## FeMnCeGe2 (space group I-4m2)
PBEsol results
remark: doubtful
DOS within ~0.4 eV of E_F: 2.055 states/eV per atom
spin polarization ratio near the Fermi energy: 5.13 %

## YPtPdIn, (110) film, about 12 Å thick, with Cd for the outermost In
r²SCAN results
DOS within ~0.2 eV of E_F: 0.506 states/eV per atom

## SnPtLi (space group F-43m)
SevenNet-l3i5 (machine-learned potential) results
isotropic aggregate V_P: 3.388 km s⁻¹
polycrystalline transverse sound velocity: 1.275 km s⁻¹
Debye temperature derived from elastic moduli: 158.9 K

## PtBaSi3 (space group I4mm), Au-on-Pt substitution, 1 out of 5
r2SCAN+rVV10 results
DOS within ~0.4 eV of E_F: 0.304 states/eV per atom

## Ga7AlIn4P6As6 (space group P1)
r²SCAN results
mean nearest-neighbour (NN) distance of aluminum for a coordination number of 4: 2.449 Å

## Al3PdCo2(110) (space group P4/mmm), d_slab = 5.9 Å
HSE06 results
net spin moment: 0.45 μB per atom

## Ga5Co4Rh(110) (space group P4/mmm), d_slab = 6.1 Å
LDA results
remark: doubtful: it includes the strain energy of another functional's geometry
surface energy σ: 1.97 J m-2

## Mg3IrCu2 (space group P-3m1), (10-10) surface, 3.8 Å film
HSE06 results
remark: doubtful
DOS within ~0.2 eV of E_F: 0.228 states/eV per atom

## Cs2K2HgSb2 (space group R-3m), (11-20) surface, 6.1 Å film
r²SCAN results
E_vac − E_CBM: 1.34 eV

## RhSr3N3 (space group P63/m), Co-on-Rh substitution, 1 out of 4
r²SCAN results
lattice parameter a: 7.658 Å
lattice parameter c: 5.296 Å
mean dopant–neighbour distance over the 3 closest atoms: 1.811 Å
relative change in mean atomic volume: -0.208 %

## SnTiZrS6 (space group P3m1), Ta-on-Ti substitution, 1 out of 4
HSE06+D3(BJ) results
calculated HOMO-LUMO energy gap ΔE_HL: 0.000 eV
largest on-site spin moment: 0.287 Bohr magnetons

## KIrTeSe (space group C2/m)
PBEsol results
E_f: -0.51 eV atom⁻¹

## Ta2Nb4C3N3 (space group P-3m1)
mBEEF results
DOS within ~0.4 eV of E_F: 0.304 states/eV per atom

## AgCo2Ru(11-20) (space group P3m1), d_slab = 7.9 Å
PBEsol results
surface energy σ: 2.17 J m-2

## Pt5Ni (space group P-62m), (10-10) surface, 16.3 Å film
r²SCAN results
remark: doubtful
surface energy σ: 1.94 J m-2

## CrB-type YSi
LDA results
DOS within ~0.4 eV of E_F: 0.554 states/eV per atom